compound  space group  system  method  remark  result
Cd4Te3Se  No. 221  -  DFT (PBEsol)  -  DOS within ~0.2 eV of EF 0.384 states/eV per atom; GH 24.02 GPa; Young's modulus (Voigt–Reuss–Hill average) 63.48 GPa; elastic stiffness c11 108.8 GPa; elastic stiffness c12 34.53 GPa; elastic stiffness c44 17.82 GPa
WMoN2  No. 164  -  DFT (PBEsol)  -  DOS within ~0.2 eV of EF 0.453 states/eV per atom; average Fermi velocity 7.237 10⁵ m/s
CdPbSe2  P4mm  at 1 GPa  rVV10  -  DOS within ~0.2 eV of EF 0.187 states/eV per atom; average Fermi velocity 5.040 10⁵ m/s
RhNi2AgAl4  P4/mmm  -  DFT-LDA  -  DOS within ~0.2 eV of EF 0.421 states/eV per atom
Si2GeSn  No. 51  uniaxially strained by +0.8% along [100]  DFT-LDA  -  DOS within ~0.2 eV of EF 0.108 states/eV per atom; total energy per atom referenced to zero strain 0.484 meV/atom; σ (uniaxial, tension positive) 0.821 GPa
HfNiSi2  No. 123  at the lattice parameters of TiNiSi2  DFT (PBEsol)  -  DOS within ~0.2 eV of EF 0.379 states/eV per atom; average Fermi velocity 5.621 10⁵ m/s; max. atomic spin moment ms 0.000 μB
Ta5CN4  No. 166  -  DFT (PBEsol)  -  DOS within ~0.2 eV of EF 0.373 states/eV per atom
K2TiWO6  P4/mmm  -  DFT (PBEsol)  -  DOS within ~0.2 eV of EF 0.082 states/eV per atom
NbWS2Te2  -  sheet, -1% biaxial strain in its plane  MS2  -  DOS within ~0.2 eV of EF 0.676 states/eV per atom
Sn2Si3CGe4  No. 44  -  DFT (PBEsol)  -  DOS within ~0.2 eV of EF 0.116 states/eV per atom
Cu3Al  No. 59  under biaxial strain of +1% in the (010) plane, other dimensions fixed  DFT-LDA  -  DOS within ~0.2 eV of EF 0.337 states/eV per atom
TiMoSe4  No. 187  +1.5% [0001] uniaxial strain, lateral dimensions fixed  GFN1-xTB (tight binding)  doubtful: it relaxed to a cell whose proportions differ from the given one's by over 8%  DOS within ~0.2 eV of EF 0.335 states/eV per atom; total energy per atom referenced to zero strain 0.817 meV/atom; σ (uniaxial, tension positive) 1.011 GPa